Calculated properties

| formula | symmetry | functional | total magnetic moment per atom [μB per atom] |
|---|---|---|---|
| Fe(OH)Cl | P-3m1, trigonal | r2SCAN+rVV10 | 0.00 |
| PbZrO3 | Amm2, orthorhombic | r2SCAN | 0.00 |